Computed values

Q: What does ensemble Monte Carlo (on r2SCAN's valleys corrected by HSE06) give for MgCu₂SiSeS₃ in No. 8?
A: The mean velocity of electrons over their first 50 nm at 100 kV/cm is 1.84 10⁷ cm/s and the drift velocity of electrons at 100 kV/cm is 1.18 10⁷ cm/s.